First-principles data

Crystal	Space group	Method	ΔEf [eV atom⁻¹]
BiGa2Pd6Mg3	I4/mmm, no. 139	r2SCAN	-0.61